(10$\bar{1}$0)-oriented AlN whose outermost Al atoms each carry one OH and whose outermost N atoms each carry one H, surface O atom (bonded to 2 H and Al; donating an H bond to Cl, donating an H bond to O; level with the adsorbate-free surface's top heavy atom) beside intact adsorbed BCl3, surface coverage 1.08 nm⁻² by r2SCAN+rVV10 (remark: the surface is metastable, as it has a lower form; a bond of the surface opens) -> shortest bond length O-H 1.01 Å, longest bond length O-H 1.02 Å, bond length O-Al 1.82 Å, hydrogen-bond length from H to its acceptor (donated to Cl) 1.96 Å, hydrogen-bond length from H to its acceptor (donated to O) 1.57 Å